α-NaFeO2 in R-3m was studied in PBE0, where its calculated minimum direct energy gap equals 4.43 eV, its crystallographic density Dx equals 4.35 g/cm^3 and its energy relative to competing phases equals 47 meV atom⁻¹. Experiment gives NaFeO2 (phase not stated) a density of 4.05 g/cm³.
RhAsSe in P213 was studied in DFT-r2SCAN, where its calculated minimum direct energy gap equals 1.51 eV.